DFT results

## VSe in P63/mmc
hybrid DFT (HSE06) results
remark: not the ground state
largest single-site spin moment (m_max): 2.469 μB

## cubic ScNiSb in F-43m, lattice fixed to that of LuNiSb
DFT-LDA results
largest single-site spin moment (m_max): 0.000 μB

## hexagonal NiAg3 in P-6m2
revPBE results
remark: doubtful
largest single-site spin moment (m_max): 0.224 μB

## cubic TiCl2 in Fm-3m
DFT (PBE) results
largest single-site spin moment (m_max): 1.442 μB